formula & symmetry & functional & energy of formation [eV per atom] \\
\hline
Ni$_{3}$PdCu$_{8}$Si$_{4}$ & Immm & PBEsol & -0.25 \\